DFT results

According to PET-OMAD-S (machine-learned potential), the (10-11) Pt4Rh surface (space group R-3m) (4.8 Å film) has a surface energy of 2.0 J/m².
According to PBEsol, the (010) Ni2VGe surface (space group P21/m) (3.8 Å film) has a surface energy of 1.9 J/m².
According to GAM, the (010) Ru3TaTi2 surface (space group Cmmm) (13.0 Å film) (remark: doubtful: it includes the strain energy of another functional's geometry) has a surface energy of 2.8 J/m².
According to SevenNet-0 (machine-learned potential), the (101) surface of Rh5Pt2 (space group I4/mmm) (8.0 Å film) has a surface energy of 2.0 J/m².
According to BEEF-vdW, the (110) Al4ScY5 surface (space group P4/mmm) (5.0 Å film) (remark: doubtful: it includes the strain energy of another functional's geometry) has a surface energy of 1.2 J/m².
According to r2SCAN, the (11-20) surface of Ag2GaAl4 (space group R-3m) (6.0 Å film) has a surface energy of 0.8 J/m².
According to PET-MAD-S 1.6 (machine-learned potential), the (001) Mo5WNb6 surface (space group Immm) (13.6 Å film) has a surface energy of 2.6 J/m².
According to r2SCAN, the (100) surface of Mg5Zn4 (space group I4/mmm) (17.5 Å film) has a surface energy of 0.8 J/m².
According to rev-vdW-DF2, the (110) NbHf2CN2 surface (space group I4mm) (11.2 Å film) (remark: doubtful: it includes the strain energy of another functional's geometry) has a surface energy of 1.9 J/m².
According to r²SCAN+SOC, the (10-10) surface of YSc2Al6 (space group P6/mmm) (13.4 Å film) (remark: doubtful: it includes the strain energy of another functional's geometry) has a surface energy of 1.4 J/m².
According to r2SCAN, the (100) ordered Zr0.5Ti1.5Ge surface (space group I4mm) (3.7 Å film) has a surface energy of 2.1 J/m².
At the HSE06 level, the (110) surface of Nb5Mo (space group P4/mmm) (6.9 Å film) (remark: doubtful: it includes the strain energy of another functional's geometry) shows a surface energy of 2.5 J/m².